Computed values

Zn2SnGeN4 (Pmn21, orthorhombic); r2SCAN (remark: signs depend on the cell's orientation); d32 (SHG) 0.70 pm/V